Q: What does RPBE//rev-vdW-DF2 give for the reaction (CH3)2NNH2* → CH3N(CH2)NH2* + H* on Ir(111)?
A: The activation barrier from the adsorbed reactant is 0.68 eV and the energy of the transition state relative to the gas-phase reactant is 0.22 eV.